Computed values

Ni2NbZr in Pm, -3.6% uniaxial strain parallel to [010] / DFT (PBEsol) / electronic density of states near the Fermi level (within about 0.2 eV) 1.102 states/eV per atom / average Fermi velocity 2.086 10⁵ m/s / elastic strain energy 7.382 meV/atom / applied uniaxial stress (σ > 0 for tension) -4.062 GPa